crystal, theory, remark, thermochemical threshold E_th(0 K) [eV]
gas-phase dissociative electron attachment e⁻ + GaCl2(OSiMe3) → GaCl2 + OSiMe3⁻, PBE0-D3(BJ)//ωB97X-D3(BJ), not checked against measurements, 1.51